Calculations on the third intermediate in the aqueous cleavage of the Si-N bond of Si(NH2)2F-NHSiH3 (a cluster model of silicon nitride) by water (helped by HF) (3 further explicit waters, etchant at 1 mol/L, associative path; at this point: adduct) with ωB97M-V/SMD//B3LYP-D4 yield a Wiberg index of the scissile Si–N bond to the leaving group of 0.81, a charge of the central Si in Knizia's intrinsic atomic orbital scheme of 1.84 e, an IAO atomic charge on the departing N atom of -1.18 e and a Si–O Wiberg index for the newly created bond of 0.73.
Calculations on the first intermediate in the aqueous cleavage of the Si-N bond of Si(NH2)-NH at a corner of the cage Si4(NH)6, whose other corners bear H (a cluster model of silicon nitride) by HF2⁻ (3 further explicit waters, etchant at 1 mol/L, associative path; at this point: adduct) with ωB97M-V/SMD//B3LYP-D4 yield a Wiberg index of the scissile Si–N bond to the leaving group of 0.73, a charge of the central Si in Knizia's intrinsic atomic orbital scheme of 1.76 e, an IAO atomic charge on the departing N atom of -1.20 e and a Si–F Wiberg index for the newly created bond of 0.49.